DFT results

| Compound | Space group | System | Method | Remark | Result |
|---|---|---|---|---|---|
| K2Sc2SnS6 | C2/m | at 300 K | r2SCAN+rVV10 | - | phonon frequency at which cumulative κ_lat reaches 50% of the total 51 cm^-1; phonon frequency at which cumulative κ_lat reaches 90% of the total 181 cm^-1 |
| K3Al2As3 | P2_1/m | - | r2SCAN and r2SCAN+rVV10 | - | ε_∞ 5.99; ionic dielectric constant ε_ion 5.27; index of refraction 2.45; Δn 0.377; reflectance in the transparent region below the gap 0.176; optical polarizability 32.4 Å³ per formula unit |
| Mg2CdSe3 | Cc | temperature: 300 K | r2SCAN+rVV10 | - | κ_L along a in a single 100 nm grain 2.8 W/m-K; b-axis lattice thermal conductivity of a single 100 nm grain 2.4 W/m-K; intragrain lattice thermal conductivity along c for a grain size of 100 nm 2.9 W/m-K |
| TiO(IO3)2 | Cmc2_1 | temperature: 300 K | r2SCAN+rVV10 | - | lattice thermal conductivity along the a axis 2.5 W/m-K; κ_L,b 3.4 W/m-K; lattice thermal conductivity along the c axis 3.6 W/m-K |
| NH4TcO4 | I4_1/a | - | r2SCAN+rVV10 | - | phonon cutoff frequency 3411 cm^-1; highest zone-center longitudinal optical phonon frequency 3411 cm^-1; mean vibrational frequency 954 cm^-1; Debye temperature from the first moment of the phonon density of states 1831 K; largest gap in the phonon spectrum 1561 cm^-1; zero-point vibrational energy (ZPVE) 177.5 meV/atom |
| NpO2(IO3) | Pna2_1 | - | r2SCAN and HSE06 | - | highest transverse thin-film piezoelectric coefficient e_31,f 0.44 C/m2; highest piezoelectric harvester figure of merit 2.4 GPa |
| SrSnF6 | Fm-3m | - | DFT (r2SCAN) | has imaginary modes | phonon cutoff frequency 625 cm^-1; highest zone-center longitudinal optical phonon frequency 623 cm^-1 |
| scandium sesquiselenide (Sc2Se3) | R-3m | temperature: 600 K | r2SCAN+rVV10 | - | frequency below which phonons contribute 50% of κ_L in 100 nm grains 68 cm^-1; frequency below which phonons contribute 90% of κ_L in 100 nm grains 115 cm^-1 |
| SbBO4 | I4_1/amd | - | hybrid DFT (HSE06) | - | ε_∞ 3.97; index of refraction 1.99; Δn 0.006; reflectance in the transparent region below the gap 0.110; optical polarizability 6.40 Å³ per formula unit |
| β-BiB3O6 | P21/c | electrons | r2SCAN + spin-orbit coupling | The electrons are so heavy that they may hop rather than move in bands, which the calculation assumes | thermoelectric power (TEP) at 300 K with doping of 1e+18 per cubic centimetre -754 uV/K; thermoelectric power (TEP) at 300 K with doping of 1e+19 per cubic centimetre -555 uV/K; thermoelectric power (TEP) at 300 K with doping of 1e+20 per cubic centimetre -357 uV/K; thermoelectric power (TEP) at 300 K with doping of 1e+21 per cubic centimetre -156 uV/K |
| Tb2Cu(SO4)2(OH)4 | P2_1/c | temperature: 300 K | DFT (r2SCAN) | - | median free path of the heat carriers 21 nm; median v_g (heat carriers) 2.5 km s⁻¹; median lifetime of heat-carrying phonons 7.2 ps |
| KCa2(HPO4)(H2PO4)3·2H2O | P1 | - | DFT (r2SCAN) | signs depend on the cell's orientation | frequency-doubling coefficient d13 0.20 pm/V; frequency-doubling coefficient d33 0.19 pm/V; frequency-doubling coefficient d12 0.08 pm/V; frequency-doubling coefficient d23 -0.07 pm/V; frequency-doubling coefficient d31 -0.04 pm/V; frequency-doubling coefficient d14 -0.04 pm/V |
| thio-LISICON Li4GeS4 | - | - | DFT (r2SCAN) | without LO-TO splitting | highest Γ-point phonon frequency 481 cm^-1 |
| HgCd3Te4 | I-42m | holes | HSE06 + spin-orbit coupling | - | thermoelectric power (TEP) at 600 K with doping of 1e+18 per cubic centimetre 548 uV/K; thermoelectric power (TEP) at 600 K with doping of 1e+19 per cubic centimetre 351 uV/K; thermoelectric power (TEP) at 600 K with doping of 1e+20 per cubic centimetre 168 uV/K; thermoelectric power (TEP) at 600 K with doping of 1e+21 per cubic centimetre 57 uV/K |
| LiInF4 | Pbcn | - | DFT (r2SCAN) | - | ε(0) 7.9 |
| LiSr3OsO6 | R-3c | temperature: 300 K | DFT (r2SCAN) | - | lattice thermal conductivity along the a axis 3.1 W/m-K; κ_L,b 3.1 W/m-K; lattice thermal conductivity along the c axis 3.4 W/m-K |